Calculated properties

Li2Sr2W3O12 [P1] was studied in HSE06, where its net magnetic moment μ equals 0.00 Bohr magnetons per atom.

VReSn2As2 (vanadium rhenium tin arsenide) [P2_1/m, No. 11] was studied in r2SCAN, where its net magnetic moment μ equals 0.00 Bohr magnetons per atom.

LaBiSb4 (lanthanum bismuth antimonide) [P2_1/m, No. 11] was studied in r2SCAN, where its net magnetic moment μ equals 0.00 Bohr magnetons per atom.

Within r2SCANh, Cs4Hf5O12 (cesium hafnium oxide) [P-3m1, No. 164] is found to have a net magnetic moment μ of 0.00 Bohr magnetons per atom.